{"formula": "In3SbTe2", "sg": "P-3m1", "xc": "optB86b-vdW", "volume [Å3/atom]": 29.5}
{"formula": "Hf3ZrO8", "sg": "P-4m2", "case": "(100) biaxial strain, ε = -2.25%", "xc": "PBEsol", "volume [Å3/atom]": 10.7}
{"formula": "ScGaAlN3", "sg": "I4mm", "case": "at 10 gigapascals", "xc": "r2SCAN", "volume [Å3/atom]": 9.5}
{"formula": "InBN2", "sg": "P-4m2", "case": "at 1.5 GPa", "xc": "r2SCAN", "volume [Å3/atom]": 10.0}